Computed values

Q: What does DFT (PBEsol) give for Ru2Co4PtGe2Si2 (P3m1, no. 156) (remark: doubtful: the cell and its end members may not have kept one structure)?
A: The ΔH_mix relative to Ru2Co5Ge2Si2 (P3m1) and Ru2Pt5Ge2Si2 (P3m1) is -28.73 meV atom⁻¹.

Q: What does r2SCAN meta-GGA give for YSc3AlN5 (Cm, no. 8)?
A: The computed width of the largest electronic gap close to EF is 0.661 eV and the computed energy of the lowest unoccupied state relative to the highest occupied state is 0.661 eV.

Task: estimate the GLLB-SC result for MgHgS2 (P-4m2, no. 115).
Answer: average electron effective mass 0.21 m₀

Task: estimate the DFT (PBE) result for a (110)-oriented surface of CsCl-type ruthenium aluminide (film 6.3 angstroms in thickness).
Answer: average DOS within approximately ±0.2 eV of the Fermi level 0.908 states/eV per atom

Task: estimate the RPBE result for a sheet of BN.
Answer: ionization potential (IP) 5.77 eV

Task: estimate the DFT (PBE) result for a C-for-Ge substitution in a sheet of germanium monoselenide (GeSe) (biaxially strained in plane by +0.75%, doped at 1 in 16).
Answer: E_vac − E_CBM 4.28 eV

Q: What does DFT (PBEsol) give for Hf5CN4 (Immm, no. 71)?
A: The average DOS within approximately ±0.4 eV of the Fermi level is 0.272 states/eV per atom.

Task: estimate the DFT (PBE) result for zinc-blende tantalum monocarbide.
Answer: average DOS within approximately ±0.2 eV of the Fermi level 0.356 states/eV per atom and ⟨vF⟩ 7.004 10⁵ m/s